First-principles data

| Compound | System | Functional | Net spin on the atom (in its Voronoi cell) [electrons] |
|---|---|---|---|
| diamond cubic Si | Cr at a substitutional site (CrSi), charge -1, spin 3/2, about C3v symmetry, nucleus: Si with 4 Si at 2.33 to 2.36 Å, 4.01 Å from the atom with the most spin, mean of 3 alike | r²SCAN on HSE06 geometries | 0.024 |